* low-density a-InGaZnO4 (ρ = 5.24 g/cm³), O atom (bonded to 2 In and 1 Ga; 2.52 Å from the defect) at an O vacancy (charge 0; the missing O was bonded to 1 In and 2 Zn; nearest metals In at 1.7 Å, Zn at 1.7 Å, Zn at 2.9 Å, Ga at 3.1 Å and Ga at 3.3 Å): r²SCAN (remark: not checked against measurements; a learned potential made the glass; with the core hole its sign may differ) O 1s BE shift (initial state only) vs. mean O BE of the defect-free film -0.17 eV, ΔEB(O 1s, initial state) with respect to the same site in the defect-free cell -0.04 eV